Calculated properties

Calculations on aluminum-doped tetragonal ZrO₂ (space group P42/nmc) with Al on 6.25% of its cation sites and compensating vacancies on 1.56% of its O sites (ε_xx = ε_yy = -1% referred to the polar phase's (111) plane, this phase's own lowest-energy orientation, one SQS realization, Zr₃₀Al₂O₆₃) with PBEsol (remark: not checked against measurements) yield a smallest pseudocubic lattice constant of 5.049 Å, an intermediate pseudocubic lattice parameter of 5.056 Å and a longest cell edge in the pseudocubic setting of 5.192 Å. Calculations on Pca2₁ ZrO₂ with 6.25% Ti on the cation sites (ε_xx = ε_yy = +2% referred to the polar phase's (111) plane, this phase's own lowest-energy orientation, one SQS realization, Zr₃₀Ti₂O₆₄) with r²SCAN (remark: not checked against measurements) yield a smallest pseudocubic lattice constant of 5.087 Å, an intermediate pseudocubic lattice parameter of 5.108 Å and a longest cell edge in the pseudocubic setting of 5.352 Å. Calculations on tetragonal (P42/nmc) ZrO2 with Al on 6.25% of the cation sites, compensating vacancies on 1.56% of the O sites and uncompensated vacancies on 1.56% of the O sites (stress-free, one quasi-random Zr30Al2O62 cell) with PBEsol (remark: not checked against measurements) yield a smallest pseudocubic lattice constant of 5.045 Å, an intermediate pseudocubic lattice parameter of 5.048 Å and a longest cell edge in the pseudocubic setting of 5.157 Å. Calculations on the nonpolar orthorhombic Pbcn polymorph of Hf₀.₅Zr₀.₅O₂ at cation fractions of 6.25% Lu and 6.25% Ta (σ = 0, single SQS configuration, Hf₁₄Zr₁₄Lu₂Ta₂O₆₄) with r2SCAN+rVV10 (remark: not checked against measurements) yield a smallest pseudocubic lattice constant of 4.946 Å, an intermediate pseudocubic lattice parameter of 5.209 Å and a longest cell edge in the pseudocubic setting of 5.706 Å. Calculations on non-polar orthorhombic (Pbcn) HfO2 with La on 3.12% of the cation sites and Nb on 3.12% of the cation sites (stress-free, one quasi-random Hf30LaNbO64 cell) with r²SCAN (remark: not checked against measurements) yield a smallest pseudocubic lattice constant of 4.926 Å, an intermediate pseudocubic lattice parameter of 5.233 Å and a longest cell edge in the pseudocubic setting of 5.747 Å. With PBEsol, we obtain for antipolar Pbca-Hf₀.₅Zr₀.₅O₂ with 18.8% of the host cations replaced by erbium and 4.69% of the oxygen sites left vacant to compensate (σ = 0, single SQS configuration, Hf₁₃Zr₁₃Er₆O₆₁) (remark: not checked against measurements; the antipolar phase is strongly distorted; a more distorted form of the stress-free antipolar phase is lower) a smallest pseudocubic lattice constant of 5.086 Å, an intermediate pseudocubic lattice parameter of 5.131 Å and a longest cell edge in the pseudocubic setting of 5.208 Å. Calculations on nonpolar orthorhombic Pbcn HfO₂ co-doped with 12.5% La on the cation sublattice and 6.25% F on the anion sublattice (σ = 0, single SQS configuration, Hf₂₈La₄O₆₀F₄) with PBEsol (remark: not checked against measurements) yield a smallest pseudocubic lattice constant of 5.006 Å, an intermediate pseudocubic lattice parameter of 5.251 Å and a longest cell edge in the pseudocubic setting of 5.700 Å. With r2SCAN+rVV10, we obtain for tetragonal (P42/nmc) ZrO2 with Ga on 6.25% of the cation sites and compensating vacancies on 1.56% of the O sites (stress-free, one quasi-random Zr30Ga2O63 cell) (remark: not checked against measurements) a smallest pseudocubic lattice constant of 5.070 Å, an intermediate pseudocubic lattice parameter of 5.071 Å and a longest cell edge in the pseudocubic setting of 5.189 Å.